Computed values

[DFT (PBEsol)] yttrium molybdenum oxide Y₆MoO₁₂ (space group R3̄, rhombohedral) (remark: doubtful): CBM effective mass = 3.39 m_0
[DFT-LDA] GeSb₂Te₄ (GST124) (space group R3m, rhombohedral) (remark: doubtful: the gap is so narrow that the bands may be crossed or inverted): calculated energy band gap = 0.14 eV
[DFT (PBE)] tantalum chromium nitride Ta₂CrN₃ (space group P6̄2m, hexagonal): mean density of states in a window of roughly ±0.2 eV centred on EF = 0.264 states/eV per atom, spin polarization near the Fermi level = 57.95 %, largest local spin magnetic moment μ_spin = 1.920 Bohr magnetons
[r2SCAN meta-GGA] Ba3CrO5 (space group I4/mcm): largest local spin magnetic moment μ_spin = 1.810 Bohr magnetons
[rev-vdW-DF2] CdGe₂I₆ (space group P3̄m1, trigonal), +1% biaxial strain in the (0001) plane: cell length a = 4.287 Å, c-axis lattice parameter = 20.57 Å, ρ = 5.171 g/cm3, average nearest-neighbor distance = 3.025 Å, minimum first-shell distance around Ge = 3.028 Å, longest Ge–neighbour distance in the first coordination sphere = 3.030 Å
[r2SCAN meta-GGA] tantalum niobium carbide Ta₂Nb₃C₅ (space group Immm, orthorhombic), +1.5% uniaxial strain along [100], other dimensions held: mean density of states in a window of roughly ±0.2 eV centred on EF = 0.341 states/eV per atom, energy relative to the unstrained structure = 4.655 meV/atom, σ_uniaxial (tensile > 0) = 8.890 GPa
[PET-MAD-S 1.6 (machine-learned potential)] In₅P₂As₃ (space group Imm2, orthorhombic): GH = 26.37 GPa, polycrystalline Young's modulus (Hill) = 68.88 GPa, polycrystalline Poisson's ratio ν (Hill average) = 0.306, HV (empirical estimate) = 3.982 GPa, polycrystalline longitudinal sound velocity = 4.244 km s⁻¹, isotropic aggregate VS = 2.244 km s⁻¹
[PET-MAD-S 1.6 (machine-learned potential)] beryllium copper hydride Be₂CuH₆ (space group C222, orthorhombic): mean atomic volume = 8.1 A^3/atom
[DFT (PBE)] ZrSiO4 (space group F-43m), at 5 GPa: cell length a = 8.172 Å, ρ = 2.231 g/cm3, average nearest-neighbor distance = 1.665 Å, average nearest-neighbor distance at the 4-coordinate Zr site = 1.926 Å [lab value: ZrSiO4 (zircon, I41/amd) at ambient pressure: density 4.5 g/cm³ (approximate theoretical density)]
[DFT (PBEsol)] HfSiO₄ (hafnium silicate) (space group P2₁/c, monoclinic): ΔEf = -3.10 eV/atom [lab value: HfSiO4 (hafnon (zircon structure), I41/amd): formation enthalpy -2050.6 kJ/mol (298 K, drop solution calorimetry)]
[DFT (PBEsol)] In₇P₆As (space group R3m, rhombohedral): ΔEf = -0.20 eV/atom
[r²SCAN+rVV10] tantalum tungsten carbide Ta₄WC₅ (space group R3̄m, rhombohedral) (remark: doubtful: it includes the strain energy of another functional's geometry): ΔEf = -0.53 eV/atom
[r²SCAN+rVV10] Sr₂FeNbO₆ (strontium iron niobate) (space group P4/mmm, tetragonal), on the lattice of Ba2FeNbO6: total magnetic moment per atom = 0.48 μ_B/atom
[MACE-MPA-0 (machine-learned potential)] scandium vanadium arsenide ScV₃As₅ (space group P6̄2m, hexagonal) (remark: without LO-TO splitting): highest phonon wavenumber at q = 0 (without LO–TO splitting) = 238 cm-1
[rev-vdW-DF2] Nb3SnS8 (space group Imm2): ΔEf = -0.93 eV/atom
[PET-MAD-S 1.6 (machine-learned potential)] K₄AsF (space group R3̄m, rhombohedral): elastic constant C44 = 14.97 GPa
[r²SCAN+rVV10] α-tin monoxide, -2.25% biaxial strain in the (001) plane, other dimensions held: mean density of states in a window of roughly ±0.2 eV centred on EF = 0.067 states/eV per atom, energy relative to the unstrained structure = 11.92 meV/atom, average in-plane stress (tensile positive) = -4.901 GPa
[DFT (PBEsol)] Ag2CuAl (space group P-6m2), at 4 GPa: mean atomic volume = 14.5 A^3/atom
[DFT (PBEsol)] BaCaSb₄O₁₂ (space group P3̄1m, trigonal) (remark: without LO-TO splitting): highest phonon wavenumber at q = 0 (without LO–TO splitting) = 675 cm-1
[PBE+rVV10L] PbSiN₂ (space group P3m1, trigonal), -1% biaxial strain in the (0001) plane: hole effective mass mh* harmonically averaged over directions = 0.409 m_0
[r2SCAN meta-GGA] ferroelectric lithium niobate, -0.5% uniaxial strain along [11-20]: energy relative to the unstrained structure = 0.144 meV/atom, σ_uniaxial (tensile > 0) = -0.861 GPa
[SevenNet-l3i5 (machine-learned potential)] sodium magnesium antimonide NaMgSb (space group P4/nmm, tetragonal) (remark: without LO-TO splitting): highest phonon wavenumber at q = 0 (without LO–TO splitting) = 221 cm-1
[DFT (PBEsol)] intermetallic AlV (space group P6̄m2, hexagonal): mean atomic volume = 14.1 A^3/atom
[PBE+U] barium europium indium phosphide Ba₂EuInP₃ (space group Pnma, orthorhombic): ΔEf = -0.96 eV/atom